First-principles data

Crystal & Case & Theory & Remark & Result \\
\hline
HfO2(-111) (monoclinic, hydroxylated, 2.3 terminal OH nm⁻² + 2.3 bridging OH nm⁻²) & surface O atom (bonded to H and Hf, and to Ge of the adsorbate; 0.2 Å above the adsorbate-free surface's top heavy atom) beside intact adsorbed GeCl4, coverage = 0.76/nm2 & r²SCAN+rVV10 & at best metastable, as a reacted form is lower & bond length O-H 0.96 Å; bond length O-Hf 2.15 Å; bond length O-Ge (to the adsorbate) 1.91 Å \\
hydroxylated wurtzite ZnO(0001) (5.6 bridging OH/nm²) & O atom (bonded to H and O, and to Zn of the surface; donating an H bond to O; one of 2 alike) of intact adsorbed H2O2, coverage = 0.92/nm2 & r²SCAN+rVV10 & the slab has an unscreened polarization field; at best metastable, as a reacted form is lower; a bond of the surface opens & bond length O-H 1.12 Å; bond length O-O 1.47 Å; bond length O-Zn (to the surface) 2.09 Å; hydrogen-bond length from H to its acceptor (donated to O) 1.32 Å; height above the adsorbate-free surface's top heavy atom 0.7 Å \\
α-cristobalite SiO2(101) with 4.9 single silanols per nm² & O atom (in C10H24N3O3W; bonded to H and O; accepting 2 H bonds from O, donating an H bond to O) of the adsorbed product of the step O-W(NtBu)2(NMe2)* + O3 → O-W(NtBu)2(NMeCH2-OOOH)* (earlier: W(NtBu)2(NMe2)2 binds at O-H and loses NMe2 as HNMe2), coverage 0.61 per nm² & r²SCAN+rVV10 & the product may have lower forms & bond length O-H 1.00 Å; bond length O-O 1.44 Å; shortest hydrogen-bond length from H to its acceptor (accepted from O) 1.77 Å; hydrogen-bond length from H to its acceptor (donated to O) 1.60 Å; height above the adsorbate-free surface's top heavy atom 1.1 Å \\